Calculated properties

Compound	Symmetry	Case	Functional	Remark	Result
cubic Y2O3	Ia-3	Sc on Y's site, on the Y site with 6 O neighbours at a mean 2.28 Å, net spin 0 μB at charge 0 and 1 μB at charge -1	HSE06	the host also self-traps holes; such energies were too low in their lab check	vertical emission energy for radiative hole capture at charge state -1 4.08 eV
C	Fd-3m	Se on C's site, net spin 1 μB at charge +1 and 0 μB at charge 0	HSE06	such energies were too low in their lab check	Eem for electron capture at q = +1 (vertical, if radiative) 1.03 eV; vertical photoionization energy for electron emission from charge state 0 1.84 eV; vertical emission energy for radiative hole capture at charge state 0 3.45 eV; vertical photoionization energy for hole emission from charge state +1 4.27 eV
monoclinic HfO2	P21/c	Ba on Hf's site next to Ta on Hf's site, net spin 1 μB at charge -2 and 2 μB at charge -3	r2SCAN	the spin is unsure; the pair isn't bound at some charges; one charge would lose its carrier to a band; the host also self-traps holes; such energies were too low in their lab check	vertical emission energy for radiative hole capture at charge state -3 4.06 eV
elemental silicon	-	pair made of a substitutional platinum atom and a lithium interstitial defect (Pt_Si–Li_i), M_tot = 0 μ_B at q = +1, M_tot = 1 μ_B at q = 0	r2SCAN	the spin is unsure; such energies were too low in their lab check	Eem for electron capture at q = +1 (vertical, if radiative) 0.37 eV; vertical photoionization energy for electron emission from charge state 0 0.53 eV; vertical emission energy for radiative hole capture at charge state 0 0.24 eV; vertical photoionization energy for hole emission from charge state +1 0.40 eV
indium gallium zinc oxide	P2/m, No. 10	pair made of a hafnium dopant on an indium site and a fluorine interstitial defect (Hf_In–F_i), cations ordered, In site, first shell of 6 O with mean distance 2.19 Å, m_tot = 1 μB at q = +1 and 0 μB at q = 0, metastable (not lowest-energy) state at q = +1	HISS	such values missed their lab check	Eem for electron capture at q = +1 (vertical, if radiative) 0.58 eV; vertical photoionization energy for hole emission from charge state +1 3.46 eV
gallium mononitride	-	pair made of an aluminum dopant on a gallium site and a phosphorus dopant on a nitrogen site (Al_Ga–P_N), M_tot = 1 μ_B at q = +1, M_tot = 0 μ_B at q = 0	HISS	the pair isn't bound at some charges; such values missed their lab check	Eem for electron capture at q = +1 (vertical, if radiative) 3.06 eV; vertical photoionization energy for hole emission from charge state +1 1.00 eV
2H-moly disulfide	-	chlorine dopant on a sulfur site (Cl_S), M_tot = 0 μ_B at q = +1, M_tot = 1 μ_B at q = 0	DD-r2SCAN	such values missed their lab check	Eem for electron capture at q = +1 (vertical, if radiative) 0.40 eV; vertical photoionization energy for electron emission from charge state 0 0.81 eV; vertical emission energy for radiative hole capture at charge state 0 0.56 eV; vertical photoionization energy for hole emission from charge state +1 0.97 eV
beta-Ga2O3	C2/m	C on O's site next to a vacancy of O, on the O site with 4 Ga neighbours at a mean 2.01 Å and the O site with 3 Ga neighbours at a mean 1.87 Å, net spin 1 μB at charge +3 and 0 μB at charge +2	HISS	one charge is never the lowest (negative U); the pair isn't bound at some charges; such values missed their lab check	Eem for electron capture at q = +3 (vertical, if radiative) 2.20 eV; vertical photoionization energy for electron emission from charge state +2 4.92 eV
4H-SiC	P63mc	N on C's site next to a vacancy of C, on the hexagonal site of C and the quasi-cubic site of C, net spin 1 μB at charge +2 and 0 μB at charge +1	HSE06	the pair isn't bound at some charges; such energies were too low in their lab check	Eem for electron capture at q = +2 (vertical, if radiative) 1.10 eV; vertical photoionization energy for electron emission from charge state +1 2.60 eV; vertical emission energy for radiative hole capture at charge state +1 0.55 eV; vertical photoionization energy for hole emission from charge state +2 2.04 eV
ordered Hf0.5Zr0.5O2	Pc, No. 7	aluminum dopant on a hafnium site (Al_Hf), M_tot = 1 μ_B at q = 0, M_tot = 0 μ_B at q = -1	HISS	the same atoms are lower as another defect; the host also self-traps holes; such values missed their lab check	vertical emission energy for radiative hole capture at charge state -1 0.05 eV; vertical photoionization energy for hole emission from charge state 0 3.25 eV
monoclinic ZrO2	P21/c	C on O's site, on the O site with 3 Zr neighbours at a mean 2.09 Å, net spin 0 μB at charge +4 and 1 μB at charge +3	HISS	it has rearranged away from the named sites; the host also self-traps holes; such values missed their lab check	vertical emission energy for radiative hole capture at charge state +3 1.70 eV; vertical photoionization energy for hole emission from charge state +4 4.50 eV
bixbyite diindium trioxide	-	pair made of a nitrogen dopant on an oxygen site and a vacant indium site (N_O–Va_In), In site with 6 O ligands, mean bond length 2.19 Å, net spin moment 1 μB when the charge is +1 and 2 μB when it is 0, metastable geometry at charge +1	HISS	one charge is never the lowest (negative U); the host also self-traps holes; such values missed their lab check	vertical emission energy for radiative hole capture at charge state 0 0.59 eV
α-quartz silicon(IV) oxide	-	pair made of a sulfur dopant on an oxygen site and a tin dopant on a silicon site (S_O–Sn_Si), M_tot = 1 μ_B at q = +1, M_tot = 0 μ_B at q = 0	r2SCAN	such energies were too low in their lab check	Eem for electron capture at q = +1 (vertical, if radiative) 4.86 eV; vertical photoionization energy for hole emission from charge state +1 1.74 eV
gallium monoarsenide	-	pair made of a boron dopant on a gallium site and a vacant arsenic site (B_Ga–Va_As), M_tot = 0 μ_B at q = +3, M_tot = 1 μ_B at q = +2	r2SCAN	one charge is never the lowest (negative U); such energies were too low in their lab check	Eem for electron capture at q = +3 (vertical, if radiative) 0.71 eV; vertical photoionization energy for hole emission from charge state +3 0.25 eV
zinc-blende InP	F-43m	Nb on In's site, net spin 0 μB at charge +2 and 1 μB at charge +1	HSE06	such energies were too low in their lab check	Eem for electron capture at q = +2 (vertical, if radiative) 0.93 eV; vertical photoionization energy for electron emission from charge state +1 1.26 eV; vertical emission energy for radiative hole capture at charge state +1 0.08 eV; vertical photoionization energy for hole emission from charge state +2 0.42 eV
corundum (aluminum(III) oxide)	-	tungsten interstitial defect (W_i), total magnetic moment 1 μB for q = +3 and 2 μB for q = +2, metastable configuration at q = +3	HISS	one charge is never the lowest (negative U); the same atoms are lower as another defect; such values missed their lab check	Eem for electron capture at q = +3 (vertical, if radiative) 4.45 eV; vertical photoionization energy for electron emission from charge state +2 6.83 eV; vertical emission energy for radiative hole capture at charge state +2 2.61 eV; vertical photoionization energy for hole emission from charge state +3 5.00 eV
beta-trisilicon tetranitride	P63/m, No. 176	pair made of an aluminum dopant on a silicon site and a silicon-on-nitrogen antisite defect (Al_Si–Si_N), on N bonded to 3 Si at 1.74 Å on average, magnetization 1 μB per cell at charge -1 and 0 μB per cell at charge -2	r2SCAN	one charge is never the lowest (negative U); the pair isn't bound at some charges; such energies were too low in their lab check	Eem for electron capture at q = -1 (vertical, if radiative) 1.12 eV; vertical photoionization energy for electron emission from charge state -2 3.10 eV; vertical emission energy for radiative hole capture at charge state -2 1.88 eV; vertical photoionization energy for hole emission from charge state -1 3.87 eV
gallium monophosphide	-	nickel dopant on a gallium site (Ni_Ga), M_tot = 2 μ_B at q = -1, M_tot = 1 μ_B at q = -2	DD-r2SCAN	such values missed their lab check	Eem for electron capture at q = -1 (vertical, if radiative) 0.48 eV; vertical photoionization energy for electron emission from charge state -2 0.82 eV; vertical emission energy for radiative hole capture at charge state -2 1.53 eV; vertical photoionization energy for hole emission from charge state -1 1.88 eV
aluminium nitride	-	pair made of a silicon dopant on an aluminum site and a vacant nitrogen site (Si_Al–Va_N), total magnetic moment 1 μB for q = -1 and 0 μB for q = -2, metastable configuration at q = -1	DD-r2SCAN	one charge is never the lowest (negative U); such values missed their lab check	Eem for electron capture at q = -1 (vertical, if radiative) 0.51 eV; vertical photoionization energy for electron emission from charge state -2 2.69 eV; vertical emission energy for radiative hole capture at charge state -2 3.96 eV; vertical photoionization energy for hole emission from charge state -1 6.14 eV